Simulation summary

HSE06 gives Sn$_3$Ge$_3$Si in Cm (remark: doubtful: the k-points may have missed a band edge, or a crossing of bands) a computed gap between filled and empty levels of 0.094 eV.

PBEsol+D3(BJ) gives a neutral copper vacancy defect ($\mathrm{Vac_{Cu}}$) in copper mercury indium selenide CuHg$_2$InSe$_4$ in Cm (32-atom cell) a computed gap between filled and empty levels of 0.000 eV.

OFR2 predicts that germanium at the indium position ($\mathrm{Ge_{In}}$) (site 5 of 5) in In$_5$SnSb$_3$Te in P1 (1 in 15) has a computed gap between filled and empty levels of 0.000 eV.

GFN1-xTB (tight binding) gives substitutional silver ($\mathrm{Ag_{Ge}}$) (site 1 of 2) in ST12 Ge (1 in 48) a computed gap between filled and empty levels of 0.000 eV.

SCAN0 gives vanadium at the silicon position in wurtzite SiC (1 in 18) a computed gap between filled and empty levels of 1.889 eV, a net spin moment of the cell of 1 μB and a largest spin moment on one atom of 1.054 μB.

PBEsol gives gallium at the magnesium position ($\mathrm{Ga_{Mg}}$) in layered hexagonal MgMoN$_2$ (1 in 8) a computed gap between filled and empty levels of 0.000 eV.

r²SCAN+rVV10 gives iron at the nickel position ($\mathrm{Fe_{Ni}}$) in Ni$_2$SiO$_4$ spinel (1 in 8) a computed gap between filled and empty levels of 0.504 eV.

HSE06+D3(BJ) gives tin at the indium position ($\mathrm{Sn_{In}}$) (site 3 of 8) in ordered In$_2$S$_{1.5}$Se$_{1.5}$ in Pm (1 in 16) a computed gap between filled and empty levels of 0.000 eV.

DD-RSH-CAM predicts that a neutral niobium self-interstitial ($\mathrm{Nb_{i}}$) in Rb$_3$NbSe$_3$Te in R3m (32-atom cell) has a computed gap between filled and empty levels of 1.920 eV, a net spin moment of the cell of 1 μB and a largest spin moment on one atom of 1.246 μB.

HSE06+D3(BJ) predicts that bismuth at the tellurium position ($\mathrm{Bi_{Te}}$) (site 1 of 3) in a sheet of ordered PtS$_{0.5}$Se$_{0.75}$Te$_{0.75}$ (1 in 6) has a computed gap between filled and empty levels of 0.000 eV.

vdW-DF3-opt2 predicts that gallium at the aluminum position ($\mathrm{Ga_{Al}}$) in C54 RuAl$_2$ (1 in 32) has a computed gap between filled and empty levels of 0.090 eV.

HSEsol predicts that Cd2Hg2SeTe3 in Pm has a computed gap between filled and empty levels of 0.153 eV.